Simulation summary

compound; case; functional; remark; result
non-crystalline InGaZnO4; 96 O atoms, pristine structure from quench run 4; LAK on r²SCAN geometries; "such values missed their lab check; a learned potential made the glass"; "absolute oxygen-17 quadrupolar coupling C_Q averaged over all oxygen atoms 3.41 MHz; ⟨abs(C_Q)⟩ of ¹⁷O over the 54 sites with 3 metal–O bonds each 4.28 MHz; ⟨abs(C_Q)⟩ of ¹⁷O over the 42 sites with 4 metal–O bonds each 2.28 MHz"
amorphous In-Ga oxide (In:Ga = 2:1); 108 O atoms, defect-free, quenched sample 1; r²SCAN with semicore states; "such values missed their lab check; a learned potential made the glass"; "absolute oxygen-17 quadrupolar coupling C_Q averaged over all oxygen atoms 3.90 MHz; ⟨abs(C_Q)⟩ of ¹⁷O over the 60 sites with 3 metal–O bonds each 4.90 MHz; ⟨abs(C_Q)⟩ of ¹⁷O over the 48 sites with 4 metal–O bonds each 2.64 MHz"
non-crystalline In–Ga–Zn oxide with [In]:[Ga]:[Zn] = 2:1:1; 99 O atoms, pristine structure from quench run 2; r2SCAN meta-GGA; "such values missed their lab check; a learned potential made the glass"; "absolute oxygen-17 quadrupolar coupling C_Q averaged over all oxygen atoms 3.32 MHz; ⟨abs(C_Q)⟩ of ¹⁷O over the 42 sites with 3 metal–O bonds each 4.53 MHz; ⟨abs(C_Q)⟩ of ¹⁷O over the 57 sites with 4 metal–O bonds each 2.43 MHz"
amorphous In-Ga-Zn oxide (In:Ga:Zn = 2:2:1); 98 O atoms, defect-free, quenched sample 3; r2SCAN meta-GGA; "such values missed their lab check; a learned potential made the glass"; "absolute oxygen-17 quadrupolar coupling C_Q averaged over all oxygen atoms 3.86 MHz; ⟨abs(C_Q)⟩ of ¹⁷O over the 54 sites with 3 metal–O bonds each 4.92 MHz; ⟨abs(C_Q)⟩ of ¹⁷O over the 41 sites with 4 metal–O bonds each 2.57 MHz; ⟨abs(C_Q)⟩ of ¹⁷O over the 3 sites with 5 metal–O bonds each 2.41 MHz"
amorphous InGaO_x (In/Ga = 1/1); 108 O atoms, pristine structure from quench run 4; LAK on r²SCAN geometries; "such values missed their lab check; a learned potential made the glass"; "absolute oxygen-17 quadrupolar coupling C_Q averaged over all oxygen atoms 4.12 MHz; ⟨abs(C_Q)⟩ of ¹⁷O over the 75 sites with 3 metal–O bonds each 4.75 MHz; ⟨abs(C_Q)⟩ of ¹⁷O over the 31 sites with 4 metal–O bonds each 2.53 MHz"